Simulation summary

crystal	system	method	remark	length of the reacting Si–N bond in the transition-state structure [Å]	length of the reacting Mo–O bond in the transition-state structure [Å]	length of the reacting Si–O bond in the transition-state structure [Å]	length of the reacting Mo–N bond in the transition-state structure [Å]
a-SiO<sub>2</sub> with an OH site density of 4.1 sites/nm²	reaction O-[C5H13O2Si]* + Mo(NtBu)2(NMe2)2 → O-Mo(NtBu)2(NMe2)* + [C5H13O2Si]NMe2 (Mo(NtBu)2(NMe2)2 = bis(tert-butylimido)bis(dimethylamido)molybdenum) at a full inhibitor layer of trimethoxy(propyl)silane (bound by Si(nPr)(OMe)3 + H* → SiC5H13O2* + CH4O; 2.8 per nm²), less one molecule per cell,, 1.45 nm² cell	r2SCAN+rVV10	an unconfirmed saddle; one patch of a glass that a learned potential made; the slab has a lower form	1.86	2.49	2.20	2.21